Calculated properties

[LAK on r²SCAN geometries] amorphous Ga2O3, O atom (bonded to 3 Ga; 2.94 Å from the defect) at interstitial H (charge +1; as a hydroxyl; nearest metals Ga at 2.4 Å, Ga at 2.5 Å, Ga at 3.0 Å, Ga at 3.1 Å and Ga at 3.2 Å) (remark: such values missed their lab check; a learned potential made the glass): C_Q(¹⁷O) = 5.22 MHz
[LAK on r²SCAN geometries] amorphous ternary oxide containing indium and zinc in a mole ratio of 1 to 2, O atom (bonded to 4 In; 3.52 Å from the defect) at interstitial H (charge +1; as a hydroxyl; nearest metals Zn at 2.3 Å, Zn at 2.4 Å, In at 2.5 Å, Zn at 2.5 Å and Zn at 2.6 Å) (remark: such values missed their lab check; a learned potential made the glass): C_Q(¹⁷O) = 1.44 MHz
[HSE06 on r²SCAN geometries] amorphous In-Ga oxide (In:Ga = 1:1), O atom (bonded to 3 Ga; 3.01 Å from the defect) at an O vacancy holding one H (charge +1; as H on metal; the missing O was bonded to 3 In and 1 Ga; nearest metals Ga at 1.9 Å, In at 2.3 Å, In at 2.6 Å, In at 2.7 Å and Ga at 3.6 Å) (remark: such values missed their lab check; a learned potential made the glass): C_Q(¹⁷O) = 7.16 MHz
[LAK on r²SCAN geometries] amorphous indium gallium zinc oxide with an atomic ratio of In:Ga:Zn = 1:4:1, O atom (bonded to 2 Ga and 1 Zn at 1.79 to 1.97 Å), sample 6, generated by quenching, no defect introduced (remark: such values missed their lab check; a learned potential made the glass; the sign means little, as η is near 1): C_Q(¹⁷O) = -3.67 MHz
[LAK on r²SCAN geometries] amorphous In-Ga-Zn oxide (In:Ga:Zn = 5:1:6), O atom (bonded to 1 In, 1 Ga and 2 Zn at 1.89 to 2.27 Å), defect-free, quenched sample 6 (remark: such values missed their lab check; a learned potential made the glass): C_Q(¹⁷O) = -2.56 MHz
[DFT (r2SCAN)] amorphous In-Zn oxide (In:Zn = 1:5), O atom (bonded to 1 In and 2 Zn; 3.64 Å from the defect) at interstitial H (charge -1; as a hydroxyl; nearest metals Zn at 2.4 Å, Zn at 2.5 Å, Zn at 2.7 Å, Zn at 2.8 Å and In at 2.8 Å) (remark: such values missed their lab check; a learned potential made the glass; it may ionize in a larger cell; metals trap two of the electrons, and in HSE06 such forms are almost never as stable as charge +1; includes a lasting rearrangement of the glass; the sign means little, as η is near 1): C_Q(¹⁷O) = -3.21 MHz, EFG asymmetry parameter η = 0.97
[LAK on r²SCAN geometries] In2O3 in the amorphous phase, O atom (bonded to 3 In at 2.08 to 2.16 Å), sample 6, generated by quenching, no defect introduced (remark: such values missed their lab check; a learned potential made the glass): C_Q(¹⁷O) = 5.95 MHz
[LAK on r²SCAN geometries] amorphous indium gallium zinc oxide with an atomic ratio of In:Ga:Zn = 1:1:2, O atom (bonded to 1 In, 1 Ga and 2 Zn; 3.47 Å from the defect) at an O vacancy (charge +2; the missing O was bonded to 1 Ga and 2 Zn; nearest metals Zn at 2.4 Å, Zn at 2.5 Å, Ga at 3.0 Å, Zn at 3.1 Å and Ga at 3.3 Å) (remark: such values missed their lab check; a learned potential made the glass): C_Q(¹⁷O) = -2.36 MHz
[DFT (r2SCAN)] amorphous ternary oxide containing indium and zinc in a mole ratio of 1 to 3, O atom (bonded to 4 Zn; 2.81 Å from the defect) at an O vacancy holding two H (charge +2; as one H on metal and a hydroxyl; the missing O was bonded to 4 Zn; nearest metals Zn at 1.9 Å, Zn at 1.9 Å, Zn at 2.1 Å, Zn at 3.2 Å and Zn at 3.4 Å) (remark: such values missed their lab check; a learned potential made the glass): C_Q(¹⁷O) = -2.67 MHz, EFG asymmetry parameter η = 0.49
[HSE06 on r²SCAN geometries] amorphous Ga-Zn oxide (Ga:Zn = 5:1), O atom (bonded to 2 Ga and 1 Zn; 2.85 Å from the defect) at an O vacancy (charge 0; the missing O was bonded to 2 Ga and 1 Zn; nearest metals Ga at 1.4 Å, Ga at 1.6 Å, Zn at 2.3 Å, Ga at 2.8 Å and Ga at 3.2 Å) (remark: such values missed their lab check; a learned potential made the glass): C_Q(¹⁷O) = 5.52 MHz
[DFT (r2SCAN)] amorphous indium gallium zinc oxide with an atomic ratio of In:Ga:Zn = 3:1:2, O atom (bonded to 3 In and 1 Zn; 3.91 Å from the defect) at interstitial H (charge +1; as a hydroxyl; nearest metals In at 2.4 Å, In at 2.4 Å, Ga at 2.4 Å, Zn at 2.6 Å and Zn at 3.2 Å) (remark: such values missed their lab check; a learned potential made the glass): C_Q(¹⁷O) = -2.10 MHz, EFG asymmetry parameter η = 0.79
[DFT (r2SCAN)] amorphous Ga-Zn oxide (Ga:Zn = 2:1), O atom (bonded to 2 Ga and 1 Zn; 3.68 Å from the defect) at interstitial H (charge -1; as a hydroxyl; nearest metals Zn at 2.4 Å, Ga at 2.4 Å, Ga at 2.4 Å, Zn at 2.5 Å and Ga at 2.6 Å) (remark: such values missed their lab check; a learned potential made the glass; metals trap two of the electrons; includes a lasting rearrangement of the glass): C_Q(¹⁷O) = 5.73 MHz, EFG asymmetry parameter η = 0.39
[DFT (r2SCAN)] amorphous indium gallium zinc oxide with an atomic ratio of In:Ga:Zn = 4:2:3, O atom (bonded to 4 In; 3.40 Å from the defect) at an O vacancy holding one H (charge -1; as H on metal; the missing O was bonded to 3 In and 1 Zn; nearest metals In at 2.0 Å, In at 2.0 Å, Zn at 2.3 Å, In at 2.7 Å and Zn at 3.2 Å) (remark: such values missed their lab check; a learned potential made the glass; it may ionize in a larger cell; metals trap two of the electrons, and in HSE06 such forms are almost never as stable as charge +1): C_Q(¹⁷O) = 2.58 MHz, EFG asymmetry parameter η = 0.67
[LAK on r²SCAN geometries] amorphous ternary oxide containing indium and gallium in a mole ratio of 1 to 5, O atom (bonded to 1 In and 2 Ga at 1.84 to 2.11 Å), sample 5, generated by quenching, no defect introduced (remark: such values missed their lab check; a learned potential made the glass): C_Q(¹⁷O) = 3.92 MHz
[LAK on r²SCAN geometries] amorphous indium gallium zinc oxide with an atomic ratio of In:Ga:Zn = 2:3:1, O atom (bonded to 1 In, 2 Ga and 1 Zn; to 1 In, 1 Ga and 1 Zn without the defect; 3.75 Å from the defect) at interstitial H (charge -1; as a hydroxyl; nearest metals Ga at 2.6 Å, Ga at 2.6 Å, Ga at 2.8 Å, Ga at 3.4 Å and Zn at 3.4 Å) (remark: such values missed their lab check; a learned potential made the glass; it may ionize in a larger cell; metals trap two of the electrons, and in HSE06 such forms are almost never as stable as charge +1; the sign means little, as η is near 1): C_Q(¹⁷O) = -2.84 MHz
[DFT (r2SCAN)] underdense amorphous InGaZnO4 of density 5.53 g/cm³, O atom (bonded to 1 Ga and 2 Zn; to 1 In, 1 Ga and 2 Zn without the defect; 2.76 Å from the defect) at an O vacancy with one H 2.7 Å away (charge -1; as H on metal; the missing O was bonded to 1 Ga and 2 Zn; the metals nearest to the vacant site are Ga at 1.4 Å, Zn at 1.8 Å, Ga at 2.9 Å, Zn at 3.4 Å and Ga at 3.7 Å) (remark: such values missed their lab check; a learned potential made the glass; metals trap two of the electrons, and in HSE06 such forms are almost never as stable as charge +1): C_Q(¹⁷O) = 4.94 MHz, EFG asymmetry parameter η = 0.42
[LAK on r²SCAN geometries] amorphous indium gallium zinc oxide with an atomic ratio of In:Ga:Zn = 1:2:1, O atom (bonded to 2 In and 1 Ga at 1.84 to 2.14 Å), sample 8, generated by quenching, no defect introduced (remark: such values missed their lab check; a learned potential made the glass): C_Q(¹⁷O) = 4.08 MHz
[DFT (r2SCAN)] amorphous indium gallium zinc oxide with an atomic ratio of In:Ga:Zn = 1:3:2, O atom (bonded to 2 Ga and 2 Zn; 3.11 Å from the defect) at an O vacancy (charge 0; the missing O was bonded to 2 Ga and 1 Zn; nearest metals Ga at 1.5 Å, Ga at 1.6 Å, Zn at 1.9 Å, Ga at 3.5 Å and Zn at 3.5 Å) (remark: such values missed their lab check; a learned potential made the glass): C_Q(¹⁷O) = 3.07 MHz, EFG asymmetry parameter η = 0.31
[HSE06 on r²SCAN geometries] amorphous In-Ga-Zn oxide (In:Ga:Zn = 2:1:2), O atom (of a hydroxyl; neighbours Ga at 1.96 Å (which has 5 O), In at 2.26 Å (6 O), In at 2.26 Å (6 O); H at 1.004 Å; 1.0 Å from the defect) at interstitial H (charge +1; as a hydroxyl; nearest metals Ga at 2.5 Å, Ga at 2.5 Å, Zn at 2.6 Å, In at 2.7 Å and In at 2.7 Å) (remark: such values missed their lab check; a learned potential made the glass; includes a lasting rearrangement of the glass): C_Q(¹⁷O) = -3.68 MHz, EFG asymmetry parameter η = 0.58
[HSE06 on r²SCAN geometries] amorphous In-Ga-Zn oxide (In:Ga:Zn = 1:3:6), O atom (bonded to 1 In and 2 Ga; 2.39 Å from the defect) at an O vacancy holding one H (charge -1; as H on metal; the missing O was bonded to 1 In, 1 Ga and 2 Zn; nearest metals Zn at 1.6 Å, Zn at 1.8 Å, Ga at 2.2 Å, In at 2.3 Å and Zn at 2.6 Å) (remark: such values missed their lab check; a learned potential made the glass; it may ionize in a larger cell; metals trap two of the electrons, and in HSE06 such forms are almost never as stable as charge +1): C_Q(¹⁷O) = 5.41 MHz
[HSE06 on r²SCAN geometries] amorphous indium gallium zinc oxide with an atomic ratio of In:Ga:Zn = 5:1:3, O atom (bonded to 4 In; 3.28 Å from the defect) at an O vacancy holding one H (charge +1; as H on metal; the missing O was bonded to 2 In and 2 Zn; nearest metals Zn at 1.9 Å, Zn at 2.0 Å, In at 2.2 Å, In at 2.4 Å and Ga at 3.3 Å) (remark: such values missed their lab check; a learned potential made the glass): C_Q(¹⁷O) = -3.11 MHz
[r²SCAN with semicore states] amorphous In-Ga oxide (In:Ga = 2:1), O atom (bonded to 2 In and 1 Ga at 1.81 to 2.28 Å), defect-free, quenched sample 8 (remark: such values missed their lab check; a learned potential made the glass): C_Q(¹⁷O) = 5.02 MHz
[HSE06 on r²SCAN geometries] amorphous indium gallium zinc oxide with an atomic ratio of In:Ga:Zn = 2:1:3, O atom (bonded to 2 In and 2 Zn; 3.58 Å from the defect) at an O vacancy with one H 2.2 Å away (charge -1; as H on metal; the missing O was bonded to 1 Ga and 2 Zn; the metals nearest to the vacant site are In at 1.6 Å, In at 1.8 Å, Ga at 2.5 Å, Zn at 2.6 Å and Zn at 3.2 Å) (remark: such values missed their lab check; a learned potential made the glass; the structure isn't a minimum in HSE06; metals trap two of the electrons, and in HSE06 such forms are almost never as stable as charge +1; includes a lasting rearrangement of the glass): C_Q(¹⁷O) = 1.70 MHz
[LAK on r²SCAN geometries] amorphous ternary oxide containing gallium and zinc in a mole ratio of 1 to 5, O atom (bonded to 1 Ga and 3 Zn at 1.89 to 2.46 Å), sample 4, generated by quenching, no defect introduced (remark: such values missed their lab check; a learned potential made the glass): C_Q(¹⁷O) = 3.67 MHz